We ran DFT-r2SCAN on rhombohedral SrPt(BO3)2 [No. 148] (300 K) and found that its lattice thermal conductivity (κl) along [100] is 12 W/m·K, its lattice thermal conductivity along the b axis is 12 W/m·K and its LTC along the c-axis is 5.7 W/m·K.
We ran r2SCAN+rVV10 on monoclinic CrTeS4 [No. 10] and found that its centroid of the phonon DOS is 219 cm-1, its Debye temperature from the mean phonon frequency is 421 K, its largest phonon DOS gap is 0 cm-1, its zero-point energy is 40.8 meV atom⁻¹ and its specific heat cv at 298 K is 0.439 J/(g K).
When tetragonal Zn3CoAl8O16 [No. 115] (300 K) is calculated with r2SCAN+U, the median mean free path (MFP) of heat-conducting phonons is 100 nm, the median phonon group velocity (heat-carrying modes) is 4.6 km/s and the median relaxation time of heat-carrying phonons is 21 ps.
We ran r2SCAN + SOC on holes in HoRh3C [Pm-3m] (remark: The undoped crystal's own electrons and holes change the coefficient by 10 μV/K or more up to 10²⁰ per cm³ at 300 K, up to 10²¹ at 600 K and up to 10²¹ at 900 K, and the second set's often at heavier doping and lower temperature too. Those values, of which some even have their sign reversed, hang on the overlap, and on giving electrons and holes the same relaxation time. r2SCAN can close a real gap. In the DFT code and without spin-orbit coupling, HSE06 gives these bands no gap) and found that its largest ratio of power factor to scattering time at room temperature is 4.5 ×10¹⁰ W/(m K² s), its largest ratio of power factor to scattering time at 600 K is 8.2 ×10¹⁰ W/(m K² s) and its largest ratio of power factor to scattering time at 900 K is 11 ×10¹⁰ W/(m K² s).
When orthorhombic Th2B2C3 [No. 58] is calculated with r2SCAN + SOC (remark: The undoped crystal's own electrons and holes change the coefficient by 10 μV/K or more up to 10²¹ per cm³ at 300 K, up to 10²¹ at 600 K and up to 10²¹ at 900 K, and the second set's often at heavier doping and lower temperature too. Those values, of which some even have their sign reversed, hang on the overlap, and on giving electrons and holes the same relaxation time. r2SCAN can close a real gap. HSE06 gives these bands no gap), the S_undoped(300 K) is -18 uV/K, the S_undoped(600 K) is -28 uV/K and the S_undoped(900 K) is -33 uV/K.
When triclinic MgGaAlTe3Se [No. 1] (600 K) is calculated with r2SCAN+rVV10, the κL is 2.5 W/m·K, the isotopically pure lattice thermal conductivity is 2.6 W/m·K, the lattice thermal conductivity of a polycrystal with 100 nm grains is 1.7 W/m·K, the phonon thermal diffusivity is 1.9 mm²/s, the isochoric volumetric heat capacity is 1.35 MJ/(m³ K) and the Cv-weighted anharmonic phonon linewidth as % of frequency is 2.3.
When black P is calculated with r2SCAN+rVV10, the mean CLTE (1000 K) is 7.8 ppm/°C and the mean CLTE (1300 K) is 7.7 ppm/°C.
When orthorhombic ordered Mg0.5Zn0.5O [No. 33] is calculated with DFT-r2SCAN (remark: signs depend on the cell's orientation), the e15 coefficient is 0.45 C/m², the e24 coefficient is 0.45 C/m², the e31 coefficient is 0.63 C/m², the e32 coefficient is 0.63 C/m² and the e33 coefficient is -1.45 C/m².
When electrons in BaAl2(P2O7)2 [P-1] is calculated with r2SCAN + SOC, the Seebeck coefficient at 600 K and a carrier concentration of 1e+18 cm⁻³ is -529 uV/K, the Seebeck coefficient at 600 K and a carrier concentration of 1e+19 cm⁻³ is -332 uV/K, the Seebeck coefficient at 600 K and a carrier concentration of 1e+20 cm⁻³ is -151 uV/K and the Seebeck coefficient at 600 K and a carrier concentration of 1e+21 cm⁻³ is -31 uV/K.
When monoclinic ZrPN3 [No. 15] is calculated with DFT-r2SCAN, the ωLO,max is 1150 cm-1.
We ran HSE06 + SOC on p-type transport in olivine-type Mg2SnS4 and found that its Seebeck coefficient at 900 K and a carrier concentration of 1e+18 cm⁻³ is 775 uV/K, its Seebeck coefficient at 900 K and a carrier concentration of 1e+19 cm⁻³ is 576 uV/K, its Seebeck coefficient at 900 K and a carrier concentration of 1e+20 cm⁻³ is 379 uV/K and its Seebeck coefficient at 900 K and a carrier concentration of 1e+21 cm⁻³ is 188 uV/K.
When tetragonal AgInSiSe4 [No. 82] (300 K) is calculated with r2SCAN+rVV10, the third-order anharmonic force in classically sampled thermal configurations as a percent of the harmonic force is 19, the percent of heat-carrying phonon scattering due to four-phonon processes is 16 and the Wigner coherence term as a percentage of total κL is 3.
We ran DFT-r2SCAN on η-Ta2N3 [No. 62] (remark: has imaginary modes; without LO-TO splitting) and found that its highest phonon wavenumber at q = 0 (without LO–TO splitting) is 793 cm-1.
We ran DFT-r2SCAN on tetragonal La5Si3O [No. 140] (remark: has imaginary modes; without LO-TO splitting) and found that its highest phonon wavenumber at q = 0 (without LO–TO splitting) is 344 cm-1.
When triclinic Ag3Cu3P2S8 [No. 1] is calculated with DFT-r2SCAN, the average total dielectric constant (electronic + ionic) is 9.6, the mean polar phonon frequency is 30 meV and the ⟨ħω_ph⟩ is 26 meV.
When hexagonal-diamond Ge [No. 194] (600 K) is calculated with DFT-r2SCAN, the third-order anharmonic force in classically sampled thermal configurations as a percent of the harmonic force is 21, the percent of heat-carrying phonon scattering due to four-phonon processes is 16 and the Wigner coherence term as a percentage of total κL is 0.00.